DFT results

dissociation of adsorbed SiHCl₃ into adsorbed SiHCl₂ and Cl on Mo(321)
functional: harmonic transition-state theory on RPBE//rev-vdW-DF2
remark: it probably has a faster way to split; the saddle is mainly another motion than the bond's breaking; further bonds break past the saddle
200 °C forward rate constant, log10(k/s⁻¹): 7.9
300 °C forward rate constant, log10(k/s⁻¹): 8.7
400 °C forward rate constant, log10(k/s⁻¹): 9.3
log10(k_rev/s⁻¹) at 300 °C, per site at unit coverages: -19.7
log10 of the probability of reaction per surface impingement from the gas at 300 °C: -8.2

dissociation of adsorbed N₂ into 2 adsorbed N atoms on Ru(0001) at an O precoverage of 11.8 nm⁻², 1.02 nm² cell
functional: harmonic transition-state theory on rev-vdW-DF2
remark: this method missed its lab check on clean surfaces' barriers
200 °C forward rate constant, log10(k/s⁻¹): -20.6
300 °C forward rate constant, log10(k/s⁻¹): -15.0
400 °C forward rate constant, log10(k/s⁻¹): -11.0
log10(k_rev/s⁻¹) at 300 °C, per site at unit coverages: -6.8
log10 of the reactive sticking probability at 300 °C, assuming no blocking by the layer: -28.3

AlH(CH₃)* → AlH* + CH₃* on Al/Sc-terminated Al₃Sc(111)
functional: harmonic transition-state theory on RPBE//rev-vdW-DF2
200 °C forward rate constant, log10(k/s⁻¹): -2.7
300 °C forward rate constant, log10(k/s⁻¹): -0.1
400 °C forward rate constant, log10(k/s⁻¹): 1.7
log10(k_rev/s⁻¹) at 300 °C, per site at unit coverages: 6.0

Mo(NH)(CO)₂* dissociation to MoN(CO)₂* and H* on the Mo/N termination of β-Mo₂N(001)
functional: harmonic transition-state theory on RPBE//rev-vdW-DF2
200 °C forward rate constant, log10(k/s⁻¹): 4.1
300 °C forward rate constant, log10(k/s⁻¹): 5.7
400 °C forward rate constant, log10(k/s⁻¹): 6.8
log10(k_rev/s⁻¹) at 300 °C, per site at unit coverages: 5.1

dissociation of adsorbed CN into C and N adatoms on Rh(111) at an initial N coverage of 6.0 nm⁻², 1.01 nm² cell
functional: harmonic transition-state theory on optB88-vdW//rev-vdW-DF2
remark: the same calculation in rev-vdW-DF2 missed its lab check on clean surfaces' barriers; the layer has a lower arrangement that the search missed
200 °C forward rate constant, log10(k/s⁻¹): -12.8
300 °C forward rate constant, log10(k/s⁻¹): -8.5
400 °C forward rate constant, log10(k/s⁻¹): -5.4

CHCHCCCHCHC* → CCHCHC* + CHCHC* on Ir(211)
functional: harmonic transition-state theory on r²SCAN+rVV10//rev-vdW-DF2
remark: the same calculation in rev-vdW-DF2 missed its lab check on barriers
200 °C forward rate constant, log10(k/s⁻¹): 0.3
300 °C forward rate constant, log10(k/s⁻¹): 2.6
400 °C forward rate constant, log10(k/s⁻¹): 4.2
log10(k_rev/s⁻¹) at 300 °C, per site at unit coverages: -5.3

splitting of chemisorbed SiI₂OCH(CH₃)₂ into adsorbed SiIOCH(CH₃)₂ and an iodine adatom on Si-terminated C54-type TiSi₂(111)
functional: harmonic transition-state theory on optB88-vdW//rev-vdW-DF2
remark: the same calculation in rev-vdW-DF2 missed its lab check on barriers
200 °C forward rate constant, log10(k/s⁻¹): 11.3
300 °C forward rate constant, log10(k/s⁻¹): 11.6
400 °C forward rate constant, log10(k/s⁻¹): 11.8
log10(k_rev/s⁻¹) at 300 °C, per site at unit coverages: 11.0

reaction Hf(CH3NCH2)(N(CH3)2)3* → Hf(N(CH3)2)3* + CH3NCH2* on Hf/N-terminated HfN(100)
functional: harmonic transition-state theory on r²SCAN+rVV10//rev-vdW-DF2
remark: the same calculation in rev-vdW-DF2 missed its lab check on barriers; the program warned about an electronic state; no saddle, as the path falls straight to the products
200 °C forward rate constant, log10(k/s⁻¹): -0.6
300 °C forward rate constant, log10(k/s⁻¹): 1.7
400 °C forward rate constant, log10(k/s⁻¹): 3.4
log10(k_rev/s⁻¹) at 300 °C, per site at unit coverages: 4.8

reaction Al(CH3CH(CH2)CH3)(CH3CH(CH3)O)* → Al(CH3CH(CH3)O)* + CH3CH(CH2)CH3* on Al-terminated γ-TiAl(110)
functional: harmonic transition-state theory on optB88-vdW//rev-vdW-DF2
remark: the same calculation in rev-vdW-DF2 missed its lab check on barriers
200 °C forward rate constant, log10(k/s⁻¹): 2.3
300 °C forward rate constant, log10(k/s⁻¹): 4.1
400 °C forward rate constant, log10(k/s⁻¹): 5.4
log10(k_rev/s⁻¹) at 300 °C, per site at unit coverages: 11.0

dissociation of adsorbed SiCH₃ into adsorbed CH₃ and Si on Cu(111)
functional: harmonic transition-state theory on optB88-vdW//rev-vdW-DF2
remark: the same calculation in rev-vdW-DF2 missed its lab check on barriers
200 °C forward rate constant, log10(k/s⁻¹): -3.0
300 °C forward rate constant, log10(k/s⁻¹): -0.2
400 °C forward rate constant, log10(k/s⁻¹): 1.7
log10(k_rev/s⁻¹) at 300 °C, per site at unit coverages: 10.2

bond-breaking step that turns adsorbed CH₃NH into adsorbed CH₃N plus hydrogen adatom on Al/Co-terminated CoAl(110)
functional: harmonic transition-state theory on optB88-vdW//rev-vdW-DF2
remark: the same calculation in rev-vdW-DF2 missed its lab check on barriers
200 °C forward rate constant, log10(k/s⁻¹): 9.4
300 °C forward rate constant, log10(k/s⁻¹): 10.1
400 °C forward rate constant, log10(k/s⁻¹): 10.6
log10(k_rev/s⁻¹) at 300 °C, per site at unit coverages: 2.2

cyclo[C(CHCH₃)CHCHCHCH](ads) → CH₃CHC(CH)CHCHCH(ads) on the Si-terminated (111) surface of CoSi₂
functional: harmonic transition-state theory on rev-vdW-DF2
remark: this method missed its lab check on barriers
200 °C forward rate constant, log10(k/s⁻¹): 3.4
300 °C forward rate constant, log10(k/s⁻¹): 5.0
400 °C forward rate constant, log10(k/s⁻¹): 6.1
log₁₀ of the backward rate constant kb (s⁻¹) at 300 °C: 6.8
log10 of the probability of reaction per surface impingement from the gas at 300 °C: -0.1

surface reaction Ni(CH₂CHCH₂)(ads) → Ni(CH₂CHCH)(ads) + H(ads) on Al/Ni-terminated NiAl(110) initially covered with Al(CH₃) at 6.4 per nm², 0.94 nm² cell
functional: harmonic transition-state theory on RPBE//rev-vdW-DF2
remark: the layer rearranges into a higher form than its reference, and a lower one may exist
200 °C forward rate constant, log10(k/s⁻¹): 1.8
300 °C forward rate constant, log10(k/s⁻¹): 3.7
400 °C forward rate constant, log10(k/s⁻¹): 5.1

dissociation of adsorbed Si₃H₈ into SiH₃SiH₂SiH₂* and H* on Si-terminated t-MoSi₂(112) (tetragonal)
functional: harmonic transition-state theory on optB88-vdW//rev-vdW-DF2
remark: the same calculation in rev-vdW-DF2 missed its lab check on barriers
200 °C forward rate constant, log10(k/s⁻¹): 8.3
300 °C forward rate constant, log10(k/s⁻¹): 8.8
400 °C forward rate constant, log10(k/s⁻¹): 9.2
log10(k_rev/s⁻¹) at 300 °C, per site at unit coverages: -0.3
log10 of the probability of reaction per surface impingement from the gas at 300 °C: -2.3

the reaction Ti(CH3CH(CH3)O)(NH)* → Ti(NH)* + CH3CH(CH3)O* on N/Ti-terminated TiN(100)
functional: harmonic transition-state theory on optB88-vdW//rev-vdW-DF2
remark: the same calculation in rev-vdW-DF2 missed its lab check on barriers
200 °C forward rate constant, log10(k/s⁻¹): -10.3
300 °C forward rate constant, log10(k/s⁻¹): -6.3
400 °C forward rate constant, log10(k/s⁻¹): -3.5
log10(k_rev/s⁻¹) at 300 °C, per site at unit coverages: 6.8